Computed values

DFT (PBEsol) run on CrB-type scandium monosilicide, -2% uniaxial strain along [010] finished: lowest ω_opt(Γ) (< 0 if imaginary) = 193.7 cm-1
r2SCAN meta-GGA run on Ag2GaSr (space group No. 166) finished: lowest ω_opt(Γ) (< 0 if imaginary) = 43.57 cm-1
DFT-LDA run on CdN2Si (space group No. 122), +2.4% biaxial strain in the (001) plane, other dimensions held finished: lowest ω_opt(Γ) (< 0 if imaginary) = 118.2 cm-1, average high-frequency dielectric constant = 5.900, polarization-averaged long-wavelength refractive index = 2.429, refractive index difference n_e − n_o = -0.078
HISS+SOC run on In4Al3Sb4As3 (space group R3m), on the lattice of Ga4Al3Sb4As3 finished: computed bandgap = 0.30 eV
PET-OMat-S (machine-learned potential) run on Cd2PSb3Sn2 (space group No. 5) finished: shear modulus (VRH average) = 18.62 GPa, E_VRH = 48.06 GPa, Hill-averaged Poisson ratio = 0.290, polycrystalline longitudinal sound velocity = 3.445 km s⁻¹, transverse acoustic velocity v_T in polycrystalline form = 1.872 km s⁻¹, Debye temperature Θ_D from the average sound velocity = 192.8 K
DFT-LDA run on Cu2CrS4 (space group P-42m), +2% biaxial strain in the (001) plane finished: strain-induced change in total energy = 5.948 meV per atom, average in-plane stress (tensile positive) = 2.703 GPa
r2SCAN meta-GGA run on NbSi2 (niobium disilicide) (space group No. 63) finished: computed bandgap = 0.00 eV; vs lab value: NbSi2 (phase not stated): band gap = 0 eV (metallic, no gap)
DFT (PBEsol) run on ZrPbO4 (space group Cmmm) (remark: without LO-TO splitting) finished: highest optical phonon frequency at Γ = 691 cm-1